According to r²SCAN+rVV10, from the elastic constants, BaTe3 [P-421m] has a polycrystalline longitudinal sound velocity of 3.01 km s⁻¹, a transverse elastic wave velocity vt of the polycrystalline material of 1.79 km s⁻¹ and an elastic Debye temperature of 179 K.